DFT results

| Crystal | Symmetry | Case | Functional | Density of states within about 0.4 eV of the Fermi level [states/eV per atom] |
|---|---|---|---|---|
| Nb₅Ni₄P₄ | P-1 | As-on-P substitution, on 1 of 8 sublattice sites | r2SCAN-L | 0.500 |